KSrSb (P63/mmc); r²SCAN; cell volume per atom: 35 A^3/atom
In<sub>2</sub>GaPSb<sub>2</sub>(11-20) slab (P3m1, no. 156), slab thickness = 4.4 Å; HSEsol; conduction band minimum below the vacuum level: 3.6 eV
As<sub>4</sub>TeS<sub>5</sub> (Cm, no. 8); HSE06+D3; calculated energy band gap: 1.2 eV
Sc6SiTe5 (C2/m), (010) surface, 6.1 Å film; PBEsol; surface formation energy: 0.7 J m⁻²
rhombohedral Ni<sub>3</sub>Se<sub>2</sub>(0001) slab, slab thickness = 19.0 Å; LDA (remark: doubtful: it includes the strain energy of another functional's geometry); surface formation energy: 1.6 J m⁻²
HfCoAs (Pnma, no. 62), v<sub>Co</sub><sup>0</sup>, supercell size: 24 atoms, reference: pure elements; MACE-MPA-0 (machine-learned potential); formation energy: 0.8 eV
Ca<sub>2</sub>MoO<sub>5</sub> (C2, no. 5), Cd<sub>Ca</sub>, site fraction 1/8; HISS; calculated widest DOS gap near the Fermi level E<sub>F</sub>: 5.104 eV; calculated occupied-unoccupied gap: 5.104 eV
Co3Ga2Sn2 (C2/m); PBEsol (remark: doubtful: it relaxed to a cell whose proportions differ from the given one's by over 8%); cell volume per atom: 15 A^3/atom